RbCo3O6 (C2/m) was studied in r²SCAN, where its computed band gap equals 0.00 eV.
Within r²SCAN, a (100) slab of ordered Ba0.5Sr0.5Au2 (Immm, no. 71) (t_film = 7.1 Å) is found to have a computed band gap of 0.00 eV.
Within HISS, a (100) slab of ordered Hf0.4Zr0.6C (C2/m, no. 12) (t_film = 9.5 Å) is found to have a computed band gap of 0.00 eV.
Within HSE06, a (100) slab of ordered Mg0.4Cd0.6S (I-4m2, no. 119) (t_film = 8.2 Å) is found to have a computed band gap of 3.19 eV.